First-principles data

formula; space group; case; functional; result; measured
Ir5Al4Ge; P4/mmm, No. 123; -2% uniaxial strain along [110]; GGA-PBEsol; "a 2.900 Å; ρ_calc 13.98 g/cc; nearest-neighbor distance averaged over all atoms 2.588 Å; min. Al–1NN distance 2.571 Å; maximum distance from Al to its first-shell neighbors 3.324 Å"; -
AlBNP; Pmc21; +1.5% biaxial strain in the (100) plane; r²SCAN; "a 3.200 Å; b 5.799 Å; cell length c 5.095 Å; ρ_calc 2.907 g/cc; nearest-neighbor distance averaged over all atoms 1.789 Å; min. Al–1NN distance 1.915 Å"; -
K2NiF4-type Ca2SiO4; I4/mmm, No. 139; -; HSE; "a 3.569 Å; cell length c 11.65 Å; ρ_calc 3.855 g/cc; nearest-neighbor distance averaged over all atoms 1.943 Å"; "a = 3.564, c = 11.66 Å (α_HP); Ca2SiO4 (phase not stated): density 2.97 g/cm³ (293 K, approximate)"
Sn6STe5; P-3m1, No. 164; -; r²SCAN; "a 4.441 Å; cell length c 21.72 Å; ρ_calc 6.189 g/cc; nearest-neighbor distance averaged over all atoms 3.121 Å; min. Te–1NN distance 3.171 Å; maximum distance from Te to its first-shell neighbors 3.178 Å"; -
AgTlS; P4/nmm, No. 129; -; r²SCAN+rVV10; "a 4.159 Å; cell length c 8.037 Å; ρ_calc 8.227 g/cc; nearest-neighbor distance averaged over all atoms 2.831 Å"; -
AuAg4Sb; P2/m, No. 10; -; r²SCAN; "a 4.100 Å; b 4.148 Å; cell length c 6.887 Å; ρ_calc 11.13 g/cc; nearest-neighbor distance averaged over all atoms 2.903 Å; average distance from Sb to its 12 nearest neighbors 3.015 Å"; -
TaNb2; Cmcm, No. 63; -; r²SCAN; "a 3.308 Å; b 13.97 Å; cell length c 4.684 Å; ρ_calc 11.26 g/cc; nearest-neighbor distance averaged over all atoms 2.840 Å"; -
SrZnO2; R-3m, No. 166; -1.2% biaxial strain in the (0001) plane; HSE; "a 3.782 Å; cell length c 18.12 Å; ρ_calc 4.107 g/cc; nearest-neighbor distance averaged over all atoms 1.946 Å; min. Zn–1NN distance 1.753 Å; maximum distance from Zn to its first-shell neighbors 1.753 Å"; -
InAl4AsSb4; R3m, No. 160; -; r²SCAN; "a 4.352 Å; cell length c 53.37 Å; ρ_calc 4.466 g/cc; nearest-neighbor distance averaged over all atoms 2.629 Å; min. Sb–1NN distance 2.655 Å; maximum distance from Sb to its first-shell neighbors 2.818 Å"; -
SbS2; C2/m, No. 12; -; r²SCAN+D3(BJ); "a 13.68 Å; b 3.923 Å; cell length c 5.497 Å; ρ_calc 4.434 g/cc; nearest-neighbor distance averaged over all atoms 2.320 Å; conventional unit-cell parameter β 109.3 °"; -
TiGeSi; F222, No. 22; -; r²SCAN; "a 4.903 Å; b 8.433 Å; cell length c 8.643 Å; ρ_calc 5.524 g/cc; nearest-neighbor distance averaged over all atoms 2.578 Å"; -
AlNbO4; I-4m2, No. 119; started as I-4m2; r²SCAN; "a 3.806 Å; cell length c 9.460 Å; ρ_calc 4.457 g/cc; nearest-neighbor distance averaged over all atoms 1.925 Å; smallest separation between any aluminum atom and another atom 1.906 Å"; -
BaPtAs2O8; C2/m, No. 12; -; r²SCAN; "a 8.153 Å; b 5.436 Å; cell length c 7.887 Å; ρ_calc 5.822 g/cc; conventional unit-cell parameter β 95.18 °"; -
CaPtSiGe2; I4mm; -; r²SCAN; "a 4.378 Å; cell length c 9.913 Å; ρ_calc 7.140 g/cc; nearest-neighbor distance averaged over all atoms 2.583 Å"; -
Cd4Hg3S6Se; R3m, No. 160; at 4 GPa; r²SCAN; "a 4.115 Å; cell length c 70.50 Å; ρ_calc 6.373 g/cc; nearest-neighbor distance averaged over all atoms 2.510 Å; min. Cd–1NN distance 2.498 Å; maximum distance from Cd to its first-shell neighbors 2.505 Å"; -
MgFePt2; P4/mmm, No. 123; -; r²SCAN; "a 2.853 Å; cell length c 7.231 Å; ρ_calc 13.27 g/cc; nearest-neighbor distance averaged over all atoms 2.682 Å; average distance from Fe to its 12 nearest neighbors 2.721 Å"; -